Computed values

r2SCAN predicts that a substitutional Ga impurity in alpha-Ti (space group No. 194) (2.08% Ga) has a lattice constant a of 2.929 Å, a c lattice constant of 4.635 Å, an avg. dopant–NN distance (12 neighbors) of 2.864 Å and a change in average atomic volume of -0.464 %.

r2SCAN predicts that cubic Hf3N4 has a lattice constant a of 6.706 Å. As measured, it has a = 6.701 Å (Th3P4 type).

r2SCAN predicts that Ga substituting for In (site 1 of 2) in Sc12In3Sn (space group P4/mmm) (1 in 6) has a lattice constant a of 4.506 Å, a c lattice constant of 18.00 Å, an avg. dopant–NN distance (12 neighbors) of 3.137 Å and a change in average atomic volume of -1.204 %.

r2SCAN predicts that Fe-site Ga (next to 8 Fe) in D03 Fe3Al (8.33% Ga) has a lattice constant a of 5.810 Å, an avg. dopant–NN distance (8 neighbors) of 2.512 Å and a change in average atomic volume of 1.132 %.

r2SCAN predicts that O-site S (next to 3 Ni) in Ni3 O8 Zn2 (space group No. 12) (6.25% S) has a lattice constant a of 9.325 Å, a lattice parameter b of 5.717 Å, a c lattice constant of 4.998 Å, an avg. dopant–NN distance (3 neighbors) of 2.000 Å and a change in average atomic volume of 2.874 %.

r2SCAN gives Zn-site In in Ir4 Nb3 Zn1 (space group No. 123) (1 in 4) a lattice constant a of 2.887 Å, a c lattice constant of 14.90 Å, an avg. dopant–NN distance (12 neighbors) of 2.784 Å and a change in average atomic volume of 1.455 %.

r2SCAN gives Ba3 In1 O1 (space group No. 166) a lattice constant a of 7.779 Å and a c lattice constant of 9.545 Å.

r2SCAN+rVV10 predicts that Nb-site Mn in 2H-NbS2 (1 in 8) has a lattice constant a of 3.327 Å, a c lattice constant of 12.06 Å, an avg. dopant–NN distance (6 neighbors) of 2.382 Å and a change in average atomic volume of -0.474 %.